{"compound": "clean AlN(10-10)", "system": "C atom (bonded to 3 H and C; one of 3 alike) of intact adsorbed GaEt3, coverage 1.08 per nm²", "method": "r2SCAN on r2SCAN+rVV10 geometries", "remark": "at best metastable, as a reacted form is lower", "Bader charge of C (ground state) [e]": -0.01, "Bader charge of C (with the core hole, counting its charge) [e]": -1.07, "adsorbate's gain of Bader electrons with the core hole (which overstates the charge transfer)": 0.15, "range of the initial-state C 1s shifts over the like atoms (highest less lowest) [eV]": 0.31}
{"compound": "bond scission in (CH3)2NNH2* to give N(CH3)2* and NH2* on Ir(111) with a pre-existing CO adlayer of density 7.8 nm⁻²", "system": "1.03 nm² cell", "method": "optB88-vdW//rev-vdW-DF2", "remark": "the same calculation in rev-vdW-DF2 missed its lab check on clean surfaces' barriers; the layer rearranges into a higher form than its reference, and a lower one may exist; any barrier to entering the layer is left out", "energy of the transition state relative to the gas-phase reactant [eV]": -0.40}
{"compound": "O vacancy near the interface of amorphous Al2O3 on monolayer WSe2", "system": "5.8 Å into the amorphous Al2O3 from interface 1, total charge +1, reaction: H in the O vacancy → the vacancy + H on a nearby anion", "method": "HISS", "remark": "one path at one site in one model; not checked against measurements", "forward barrier [eV]": 3.01, "reverse barrier [eV]": 0.16, "reaction energy (final less initial state) [eV]": 2.85}
{"compound": "copper dialuminide", "space_group": "I4/mcm, No. 140", "system": "vanadium diffusing by the vacancy mechanism, on Al's site, paired with a vacancy of Al", "method": "optB86b-vdW on r2SCAN geometries", "magnetic moment of V (at the transition state) [μB]": 1.90}
{"compound": "bilayer of a-ZrO2 on top of a-SiO2", "system": "Si atom (bonded to 3 O at 1.54 to 1.56 Å; 2.2 Å from the defect's centre; 3.6 Å into the amorphous SiO2 from the interface) at an O vacancy (charge +2; 3.1 Å into the amorphous SiO2 from the interface) in a stack", "method": "r2SCAN ΔSCF on HSE06 geometries", "remark": "atoms' shifts narrowly missed their lab check; one small model of the interface; a final state kept from drawing electrons into an empty level; the frozen core made Si's shifts 12% too large in test molecules", "core-level Si 2p binding-energy shift (relative to the mean line inside the amorphous SiO2 without the defect) [eV]": 2.07}
{"compound": "Ga7AlAs8", "space_group": "F-43m", "system": "Mg on Ga's site, an ordered alloy, on the 24g site with 4 As neighbours at a mean 2.46 Å, with the pure elements as reservoirs", "method": "rev-vdW-DF2 with HSE06 band edges", "remark": "not checked against measurements", "formation energy with Fermi level in mid gap [eV]": -0.01, "most stable charge with Fermi level in mid gap [e]": -1}
{"compound": "Ge(100)-(2×1), with one Br on each dimer atom", "system": "etch step (*Ge)2(*GeBr)GeBr + MeOH(g) → (*Ge)2(*GeBr)Ge(OCH3) + HBr(g) (MeOH replacing Br), 1.28 nm² cell", "method": "HSE06-D3(BJ)//r2SCAN+rVV10", "remark": "r2SCAN+rVV10 missed its lab check on barriers; the saddle may be that of another motion", "activation barrier (from the adsorbed state) [eV]": 1.11, "transition-state energy (relative to the separated reactants) [eV]": 0.89, "reverse barrier (from the adsorbed products) [eV]": 0.36, "overall barrier (largest rise from any state to a later one, desorption included) [eV]": 1.11}
{"compound": "V_O near the SiO2/polar-face 4H-SiC interface (model 3)", "system": "4.4 Å into the amorphous SiO2 from interface 2, the C face, (000-1), of 4H-SiC against SiO2, at a site bonded to 2 Si", "method": "HSE06", "remark": "one site in one model; shallow levels aren't counted", "stable charge across the gap of 4H-SiC [e]": 0.00}
{"compound": "Ta adsorbed on free-standing single-layer 2H-WS2", "method": "HSE06", "remark": "the same atoms are lower as another defect; such sites, shapes and spins missed their lab check", "height of the Ta atom above the sheet's outer atomic plane (charge +1) [Å]": 0.29, "Bader charge of the Ta atom (charge +1) [e]": 1.42, "net spin moment (charge 0) [μB]": 1, "distance from the Ta atom to its nearest neighbour, S (charge 0) [Å]": 2.32, "height of the Ta atom above the sheet's outer atomic plane (charge 0) [Å]": 0.23, "Bader charge of the Ta atom (charge 0) [e]": 1.32}
{"compound": "first transition state in the aqueous cleavage of the Ge-O bond of Ge(GeH3)(OH)2-OGeH3 (a cluster model of germanium's native oxide) by HCl", "system": "3 further explicit waters, etchant at 1 mol/L, its parts already together, associative path; at this point: Ge-Cl forms and H transfer", "method": "B3LYP-D4/C-PCM", "Ge-O distance (bond to the leaving group) [Å]": 1.854, "magnitude of the imaginary frequency [cm-1]": 380, "Ge-Cl distance (forming bond) [Å]": 2.932, "angle between the forming bond and the bond to the leaving group [degrees]": 171}
{"compound": "single molybdenum atom on the (100) face of tantalum", "method": "transition-state theory on r2SCAN+rVV10", "remark": "this method missed its lab check on barriers", "rate per path of hopping in the easiest direction (25 °C) [s⁻¹]": 2e-10, "rate per path of hopping in the easiest direction (100 °C) [s⁻¹]": 6e-06, "rate per path of hopping in the easiest direction (250 °C) [s⁻¹]": 0.76, "rate per path of hopping in the easiest direction (400 °C) [s⁻¹]": 520}
{"compound": "a-In–Ga–Zn–O with cation ratio In:Ga:Zn = 2:1:3", "system": "Ga atom (bonded to 4 O; 2.93 Å from the defect) at an O vacancy holding one H (charge +1; as H on metal; the missing O was bonded to 1 Ga and 3 Zn; nearest metals Zn at 1.8 Å, Zn at 2.0 Å, Zn at 2.3 Å, Ga at 2.9 Å and Zn at 3.4 Å)", "method": "LAK on r2SCAN geometries", "remark": "such values missed their lab check; a learned potential made the glass; the sign means little, as η is near 1", "quadrupole coupling C_Q of ⁷¹Ga [MHz]": -15.8}
{"compound": "gaseous CoCp(NCMe)", "system": "name: (acetonitrile)(cyclopentadienyl)cobalt", "method": "binary-encounter-Bethe (BEB) theory on G0W0 levels//ωB97X-D3(BJ)", "remark": "not checked against measurements; a ground state's spin is unsure", "peak total electron-impact ionization cross section [Å²]": 22.5, "electron energy at the peak of the ionization cross section [eV]": 82}
{"compound": "a-In–Ga–Zn–O with cation ratio In:Ga:Zn = 2:1:2", "system": "O atom (bonded to 2 In and 1 Ga; 3.09 Å from the defect) at interstitial H (charge -1; as a hydroxyl; nearest metals Zn at 2.4 Å, In at 2.5 Å, Zn at 2.7 Å, In at 2.9 Å and In at 3.0 Å)", "method": "HSE06 on r2SCAN geometries", "remark": "such values missed their lab check; a learned potential made the glass; it may ionize in a larger cell; metals trap two of the electrons, and in HSE06 such forms are almost never as stable as charge +1", "quadrupole coupling C_Q of ¹⁷O [MHz]": 6.52}
{"compound": "Zn on Hf's site near the interface of amorphous HfO2 on amorphous In3GaZn2O8", "system": "2.5 Å into the amorphous HfO2 from interface 2, at a site bonded to 7 O", "method": "HSE06", "remark": "one site in one model; a metastable level; this method missed its lab check", "transition level above valence band of amorphous In3GaZn2O8 (-1/-2) [eV]": 1.03, "transition level below conduction band of amorphous In3GaZn2O8 (-1/-2) [eV]": 1.24, "transition level above valence band of amorphous HfO2 (-1/-2) [eV]": 0.96, "transition level below conduction band of amorphous HfO2 (-1/-2) [eV]": 4.59}
{"compound": "o-hafnia", "space_group": "Pca2_1, No. 29", "system": "C(O)–N(O), charge -1, at a 4-fold site of O, C1 symmetry, local vibrational mode: the only one, mainly a stretch of Hf-C", "method": "r2SCAN", "remark": "its lab check passed, but had no case like this; may lie within the host's longitudinal optical band", "harmonic wavenumber [cm-1]": 800, "harmonic wavenumber (¹⁵N in place of ¹⁴N at the defect's N) [cm-1]": 796, "harmonic wavenumber (¹⁸O in place of ¹⁶O at a nearby O) [cm-1]": 797}
{"compound": "zinc-blende SiGe", "space_group": "F-43m", "system": "B on Si's site next to interstitial F, an ordered alloy, charge -1, spin 1/2, about C3v symmetry, nucleus: Si with 4 Ge at 2.39 to 2.40 Å, 5.55 Å from the atom with the most spin, mean of 3 alike", "method": "HSE06", "remark": "this charge is never the stable one; probably depends on the cell's size; the isotropic part lacks core polarization", "principal ²⁹Si hyperfine value (smallest in size) [MHz]": -34.9, "principal ²⁹Si hyperfine value (middle in size) [MHz]": -35.1, "principal ²⁹Si hyperfine value (largest in size) [MHz]": -42.1}
{"compound": "surface reaction cyclo[CH(SiCl3)CHCHCHCH]* -> cyclo[CH(SiCl2)CHCHCHCH]* + Cl* on the (131) face of C54 TiSi2, Si/Ti-terminated, in the a < b < c setting", "method": "RPBE//rev-vdW-DF2", "remark": "not checked against measurements", "reaction energy (each species adsorbed separately) [eV]": -1.74}
{"compound": "a-In–Ga–Zn–O with cation ratio In:Ga:Zn = 1:3:2", "system": "Ga atom (bonded to 4 O; 3.64 Å from the defect) at interstitial H (charge -1; as H on metal; nearest metals Zn at 1.6 Å, Ga at 1.9 Å, Ga at 2.7 Å, Zn at 2.7 Å and Zn at 3.6 Å)", "method": "r2SCAN", "remark": "not checked against measurements; a learned potential made the glass; usually not the lowest form at this charge; without the cell's charged background, about 0.2 eV higher per unit of positive charge; with the core hole its sign may differ", "initial-state Ga 1s binding-energy shift (relative to its element's mean in the defect-free film) [eV]": -0.28, "initial-state Ga 1s binding-energy shift (relative to the same atom without the defect) [eV]": -0.19}
{"compound": "hexagonal lanthana", "space_group": "P-3m1, No. 164", "system": "Si(La)–Vac(La), charge -2, C1 but nearly Cs symmetry, local vibrational mode: the highest of 5, mainly a stretch of O-Si", "method": "HSE06 at r2SCAN's lattice", "remark": "its lab check passed, but had no case like this", "harmonic wavenumber [cm-1]": 887}
{"compound": "a-In–Ga–Zn–O with cation ratio In:Ga:Zn = 1:2:1", "system": "O atom (bonded to 1 In, 1 Ga and 1 Zn; 3.74 Å from the defect) at interstitial H (charge +1; as a hydroxyl; nearest metals Ga at 2.4 Å, Zn at 2.6 Å, Ga at 2.7 Å, Ga at 3.3 Å and In at 3.4 Å)", "method": "HSE06 on r2SCAN geometries", "remark": "such values missed their lab check; a learned potential made the glass", "quadrupole coupling C_Q of ¹⁷O [MHz]": 4.96}
{"compound": "wurtzite GaN alloyed with Ca and Sn at 25% and 25% of the cation sites, respectively", "system": "stress-free, one quasi-random Ga24Ca12Sn12N48 cell, lowest unconstrained path found for polarization reversal in 48 formula units", "method": "HSE06 on r2SCAN+rVV10 geometries", "remark": "not checked against measurements", "switching barrier [meV per formula unit]": 62.8}
{"compound": "an O vacancy with added 2 F near the interface of amorphous HfO2 on amorphous SiO2", "system": "5.5 Å into the amorphous SiO2 from interface 1", "method": "r2SCAN", "remark": "one site in one model; not checked against measurements", "passivation reaction energy (negative if exothermic) exchanging atoms with F2 molecules (Fermi level at mid-gap of amorphous HfO2) [eV]": -8.02, "passivation reaction energy (negative if exothermic) from 2 HF, releasing H2 (Fermi level at mid-gap of amorphous HfO2) [eV]": -2.38}
{"compound": "gas-phase formation of ZrF3I and SiH2FI from ZrF4 and SiH2I2 via ligand exchange", "method": "ωB97X-D3(BJ)", "Zr-F distance (reacting bond in the first reactant) [Å]": 1.90, "Zr-F Mayer bond order (reacting bond in the first reactant)": 0.92, "Hirshfeld charge on the Zr in the first reactant [e]": 1.06, "Si-I distance (reacting bond in the second reactant) [Å]": 2.41, "Si-I Mayer bond order (reacting bond in the second reactant)": 1.18, "Hirshfeld charge on the Si in the second reactant [e]": 0.24}
{"compound": "octafluorocyclobutane adsorbed on chlorinated rutile TiO2(110), with 2.6 terminal Cl and 2.6 bridging Cl per nm²", "system": "coverage 0.87 per nm², intact", "method": "r2SCAN+rVV10", "deformation energy of the surface [eV]": 0.03, "deformation energy of the adsorbate [eV]": 0.03, "interaction energy of the deformed adsorbate and surface [eV]": -0.75, "nonlocal dispersion term of the adsorption energy [eV]": -0.48}
{"compound": "a-In–Ga–Zn–O with cation ratio In:Ga:Zn = 4:1:1", "system": "O atom (bonded to 4 In; 3.35 Å from the defect) at an O vacancy (charge 0; the missing O was bonded to 4 In; nearest metals In at 1.8 Å, In at 2.0 Å, In at 2.4 Å, In at 2.7 Å and In at 3.6 Å)", "method": "LAK on r2SCAN geometries", "remark": "such values missed their lab check; a learned potential made the glass; it may ionize in a larger cell", "quadrupole coupling C_Q of ¹⁷O [MHz]": -2.49}
{"compound": "beta-Ga2O3", "space_group": "C2/m", "system": "Au on Ga's site, charge +1, spin 1/2, on the Ga site with 6 O at a mean 2.00 Å, about C1 symmetry, nucleus: Ga with 6 O at 1.91 to 2.19 Å, 3.17 Å from the atom with the most spin", "method": "PBEsol on HSE06 geometries", "quadrupole coupling eQVzz/h of ⁶⁹Ga [MHz]": 16.1, "net spin on the atom (in its Voronoi cell) [electrons]": -0.001}
{"compound": "amorphous Ga-Zn mixed oxide with a molar Ga-to-Zn ratio of 1:1", "system": "Zn atom (neighbours O at 1.97, 2.00 and 2.00 Å; H at 1.57 Å; nearest metal Ga at 2.70 Å; 1.57 Å from the defect) at an O vacancy holding one H (charge -1; as H on metal; the missing O was bonded to 1 Ga and 3 Zn; nearest metals Zn at 1.7 Å, Ga at 1.7 Å, Zn at 1.8 Å, Zn at 2.1 Å and Zn at 3.7 Å)", "method": "HSE06 ΔSCF on r2SCAN geometries", "remark": "not checked against measurements; a learned potential made the glass; it may ionize in a larger cell; metals trap two of the electrons; without the cell's charged background, about 0.2 eV higher per unit of positive charge", "core-level Zn 2p binding-energy shift (relative to its element's mean in the defect-free film) [eV]": -0.20}
{"compound": "gaseous Mo(CO)5(SMe2)", "system": "name: pentacarbonyl(dimethyl sulfide)molybdenum", "method": "ωB97X-D3(BJ)", "Hirshfeld charge on the Mo atom [e]": 0.15, "least positive Hirshfeld charge on one carbonyl ligand [e]": -0.12, "most positive Hirshfeld charge on one carbonyl ligand [e]": -0.05, "Hirshfeld charge on the dimethyl sulfide ligand [e]": 0.21}
{"compound": "additional ruthenium atom in the amorphous TeO2 matrix", "system": "charge 0, mean over cells", "method": "HSE06 on r2SCAN geometries", "remark": "not checked against measurements; a learned potential made the glass; a lower path may be missing", "barrier to migrate 10 Å from its lowest site [eV]": 3.15}
{"compound": "CH3CH(CH3)OH* → CH3CH(CH3)O* + H* on Ru(0001) precovered with 4.9 C2H5/nm²", "system": "1.02 nm² cell", "method": "harmonic transition-state theory on RPBE//rev-vdW-DF2", "remark": "the layer has a lower arrangement that the search missed; the search may have missed a lower arrangement of the layer; may be too fast, as any rise to the separated fragments isn't counted; the reactant is unbound in this method, so this means little", "log10 of the forward rate constant in s⁻¹ (200 °C)": 6.9, "log10 of the forward rate constant in s⁻¹ (300 °C)": 7.9, "log10 of the forward rate constant in s⁻¹ (400 °C)": 8.7}
{"compound": "amorphous In-Ga mixed oxide with a molar In-to-Ga ratio of 3:1", "system": "O atom (bonded to 3 In at 2.03 to 2.16 Å), defect-free, quenched sample 6", "method": "LAK on r2SCAN geometries", "remark": "such values missed their lab check; a learned potential made the glass", "quadrupole coupling C_Q of ¹⁷O [MHz]": 5.42}